Compound & Symmetry & Case & Theory & Remark & Lattice thermal conductivity at 200 K [W/(m K)] & Lattice thermal conductivity at 400 K [W/(m K)] & Lattice thermal conductivity at 600 K [W/(m K)] \\
\hline
3C-SiC & F-43m & Pb on C's site, neutral, 1e20 defects/cm³ & r2SCAN + T-matrix and Boltzmann transport & this method missed its lab check & 177 & 130 & 101 \\